Computed values

1. bare Cu(111) versus amorphous SiO2 with 4.1 OH per nm², initial uptake of Hf(NO3)4 after the inhibitor acetylacetone (enol) (100 Pa; a full layer wherever it stays), precursor at 10 Pa: transition-state theory on optB88-vdW//r2SCAN+rVV10 (no better than guessing on published processes) (remark: r2SCAN+rVV10 missed its lab check on sticking probabilities; first steps on ideal surfaces, not a film's selectivity; one patch of a glass that a learned potential made; the limits are for a further step that takes 1 s or no time; the slab has a lower form; this approach missed its lab check on selectivity; uptake on Cu(111) may be too high) lower bound on the orders of magnitude by which uptake is faster on Cu(111) than on SiO₂ at 150 °C 0.0, upper limit of log10 of the uptake rate on Cu(111) over that on SiO₂ at 150 °C 1.5